{"compound": "Be₂ZnCdSe₄", "space_group": "Pm", "method": "DFT-PBEsol", "static dielectric constant": 9.6}